Calculated properties

tetragonal ZrTiZn2 (P4/mmm) by r2SCAN => formation energy -0.27 eV per atom